| Crystal | Space group | Case | Functional | Remark | Result |
|---|---|---|---|---|---|
| tetragonal V₂LuYSe₈ | I4̄ | - | HSE06 | doubtful: the cell and its end members may not have kept one structure | energy of mixing from YVSe4 and LuVSe4 in the I41/a structure 0.307 meV/atom |
| trigonal AgLaSeS | P3m1 | - | HSEsol | doubtful | electron effective mass 0.39 m_e |
| hexagonal InCuZr | P6₃mc | - | HSE06 | - | volume 19.1 Å³/atom |
| trigonal Rb₂K₂SeSO₆ | P3m1 | - | SevenNet-0 (machine-learned potential) | - | shear modulus (Hill average) 6.45 GPa; Young's modulus (Hill average) 17.64 GPa; elastic constant C11 44.69 GPa; elastic constant C12 18.65 GPa; elastic constant C13 13.65 GPa; elastic constant C33 26.23 GPa |
| hexagonal Zn₂Pt₄HfY | P6̄m2 | - | r2SCAN | - | volume 17.7 Å³/atom |
| rhombohedral WNa₃O₃F₃ | R3 | under uniaxial strain of +2.4% in the [0001] direction, other dimensions fixed | HSE06 | - | calculated band gap 6.17 eV |
| trigonal MoWC | P3̄m1 | - | optB86b-vdW | - | formation energy -0.07 eV/atom |
| cubic InZn₂Ca | Fm3̄m | - | WC | without LO-TO splitting | highest zone-center phonon 207 cm-1 |